Crystal  Symmetry  Case  Method  Result  lab value
SnO2  P42/nmc  -  HSE  theoretical minimum direct energy gap 2.905 eV  SnO2 (P42/mnm): band gap 3.5 eV (n-type electrode)
CaMg2PBi  P3m1  -  GW (G0W0 from PBE)  theoretical minimum direct energy gap 1.273 eV  -
ferroelectric LiNbO3  R3c  started as Cc  GGA-PBE  total-energy difference E − E_R-3c -29.83 meV/atom  -
ZrTi5N4O6  Cm  -0.5% biaxial strain in the (001) plane  GGA-PBE  average electron effective mass 1.21 mₑ  -